{"formula": "amorphous InGaZnO4 of low density (5.53 g/cm³)", "case": "O atom (bonded to 2 In and 1 Zn; 3.57 Å from the defect) at interstitial H (charge -1; as a hydroxyl; nearest metals Ga at 2.4 Å, In at 2.6 Å, In at 2.7 Å, Ga at 2.7 Å and Ga at 2.9 Å)", "xc": "LAK on r²SCAN geometries", "remark": "such values missed their lab check; a learned potential made the glass; metals trap two of the electrons, and in HSE06 such forms are almost never as stable as charge +1", "¹⁷O quadrupole coupling C_Q (eQV_zz/h) [MHz]": 2.67}